Computed values

formula  symmetry  system  theory  remark  initial-state N 1s binding-energy shift from the perfect crystal (one atom 1.5 Å from the defect's centre) [eV]  initial-state N 1s binding-energy shift from the perfect crystal (one atom 1.7 Å from the defect's centre) [eV]  initial-state N 1s binding-energy shift from the perfect crystal (one atom 1.8 Å from the defect's centre) [eV]  initial-state N 1s binding-energy shift from the perfect crystal (one atom 2.0 Å from the defect's centre) [eV]  initial-state Si 2p binding-energy shift from the perfect crystal (one atom 2.5 Å from the defect's centre) [eV]  initial-state N 1s binding-energy shift from the perfect crystal (one atom 2.8 Å from the defect's centre) [eV]
β-trisilicon tetranitride  #176  H<sub>i</sub>-C<sub>Si</sub> complex, net charge +1 e  r2SCAN  such values missed their lab check  2.12  0.09  2.25  2.03  1.06  0.78